Nb2MoSb in Ama2, orthorhombic; DFT (r2SCAN); number of 5p electrons per antimony atom in filled states 3.3; band center ε_5p − E_F of occupied Sb states -4.76 eV
NaInSe2 in R-3m, rhombohedral; DFT (r2SCAN); number of 5s electrons per indium atom in filled states 1.0; centroid of the occupied In 5s PDOS (E_VBM = 0) -5.32 eV; number of 5p electrons per indium atom in filled states 1.6; number of 4p electrons per selenium atom in filled states 4.8; centroid of the occupied Se 4p PDOS (E_VBM = 0) -1.69 eV
GaIrSe3 in P21/m, monoclinic; r²SCAN+rVV10; number of 4s electrons per gallium atom in filled states 1.1; centroid of the occupied Ga 4s PDOS (E_VBM = 0) -6.96 eV; number of 4p electrons per gallium atom in filled states 1.7; number of 5d electrons per iridium atom in filled states 7.7; centroid of the occupied Ir 5d PDOS (E_VBM = 0) -2.55 eV; number of 4p electrons per selenium atom in filled states 4.3
NaTlReCl6 in P-31c, trigonal; r²SCAN+rVV10; number of 6s electrons per thallium atom in filled states 2.0; centroid of the occupied Tl 6s PDOS (E_VBM = 0) -3.46 eV; number of 6p electrons per thallium atom in filled states 0.7; number of 5d electrons per rhenium atom in filled states 4.9; centroid of the occupied Re 5d PDOS (E_VBM = 0) -3.06 eV; number of 3p electrons per chlorine atom in filled states 5.4
La8RhIn3 in P63mc; DFT (r2SCAN); number of 5s electrons per indium atom in filled states 1.2; band center ε_5s − E_F of occupied In states -5.39 eV; number of 5p electrons per indium atom in filled states 2.2; band center ε_5p − E_F of occupied In states -1.38 eV
Rb(NH3)2Cl in Ibam, orthorhombic; r²SCAN+rVV10; number of 4p electrons per rubidium atom in filled states 6.0; centroid of the occupied Rb 4p PDOS (E_VBM = 0) -9.01 eV; number of 2p electrons per nitrogen atom in filled states 4.4; centroid of the occupied N 2p PDOS (E_VBM = 0) -3.58 eV; number of 1s electrons per hydrogen atom in filled states 0.5; centroid of the occupied H 1s PDOS (E_VBM = 0) -5.47 eV
HfCoCuSn in F-43m, cubic; DFT (r2SCAN); number of 5s electrons per tin atom in filled states 1.3; centroid of the occupied Sn 5s PDOS (E_VBM = 0) -8.97 eV; number of 5p electrons per tin atom in filled states 3.2; centroid of the occupied Sn 5p PDOS (E_VBM = 0) -4.12 eV
LaYPt4Sn2 in P-6m2; DFT (r2SCAN); number of 5d electrons per lanthanum atom in filled states 2.1; band center ε_5d − E_F of occupied La states -2.78 eV; number of 4f electrons per lanthanum atom in filled states 0.2; band center ε_4f − E_F of occupied La states -2.32 eV; number of 4d electrons per yttrium atom in filled states 2.0; band center ε_4d − E_F of occupied Y states -2.99 eV
Pu7SeBr12 in R-3, rhombohedral; r²SCAN+U; number of 6d electrons per plutonium atom in filled states 1.4; number of 5f electrons per plutonium atom in filled states 5.8; band center ε_5f − E_F of occupied Pu states -1.03 eV; number of 4p electrons per selenium atom in filled states 4.3; band center ε_4p − E_F of occupied Se states -4.62 eV; number of 4p electrons per bromine atom in filled states 5.2
struvite-type RbMgAsO4·6H2O; r²SCAN+rVV10; number of 4p electrons per rubidium atom in filled states 6.0; centroid of the occupied Rb 4p PDOS (E_VBM = 0) -8.34 eV; number of 1s electrons per hydrogen atom in filled states 0.4; centroid of the occupied H 1s PDOS (E_VBM = 0) -6.28 eV; number of 4s electrons per arsenic atom in filled states 0.5; centroid of the occupied As 4s PDOS (E_VBM = 0) -7.65 eV
Na2Dy2B2TeO10 in P21/c; DFT (r2SCAN); number of 5d electrons per dysprosium atom in filled states 1.2; centroid of the occupied Dy 5d PDOS (E_VBM = 0) -2.77 eV; number of 2p electrons per boron atom in filled states 1.1; centroid of the occupied B 2p PDOS (E_VBM = 0) -4.05 eV; number of 5s electrons per tellurium atom in filled states 0.7; centroid of the occupied Te 5s PDOS (E_VBM = 0) -9.49 eV
In3GaSb4 in P-43m, cubic; r²SCAN+rVV10; number of 5s electrons per antimony atom in filled states 1.5; centroid of the occupied Sb 5s PDOS (E_VBM = 0) -9.43 eV; number of 5p electrons per antimony atom in filled states 3.5; centroid of the occupied Sb 5p PDOS (E_VBM = 0) -2.65 eV
BiCu2O4 in I41/a; DFT (r2SCAN); number of 6s electrons per bismuth atom in filled states 1.8; centroid of the occupied Bi 6s PDOS (E_VBM = 0) -8.84 eV; number of 6p electrons per bismuth atom in filled states 1.3; centroid of the occupied Bi 6p PDOS (E_VBM = 0) -4.42 eV; number of 3d electrons per copper atom in filled states 9.1; centroid of the occupied Cu 3d PDOS (E_VBM = 0) -3.26 eV
lanthanum aluminate (LaAlO3) in Cmcm, orthorhombic; DFT (r2SCAN); number of 5d electrons per lanthanum atom in filled states 1.1; centroid of the occupied La 5d PDOS (E_VBM = 0) -1.89 eV; number of 4f electrons per lanthanum atom in filled states 0.2; centroid of the occupied La 4f PDOS (E_VBM = 0) -0.91 eV; number of 3p electrons per aluminum atom in filled states 0.6; centroid of the occupied Al 3p PDOS (E_VBM = 0) -2.62 eV
V12MoSn3 in Pmmm, orthorhombic; DFT (r2SCAN); number of 5p electrons per tin atom in filled states 3.2; band center ε_5p − E_F of occupied Sn states -3.44 eV
SmPtSn in P-62m, hexagonal; DFT (r2SCAN); number of 5d electrons per samarium atom in filled states 2.2; band center ε_5d − E_F of occupied Sm states -2.87 eV; number of 5d electrons per platinum atom in filled states 9.0; band center ε_5d − E_F of occupied Pt states -3.72 eV; number of 5s electrons per tin atom in filled states 1.4; band center ε_5s − E_F of occupied Sn states -8.02 eV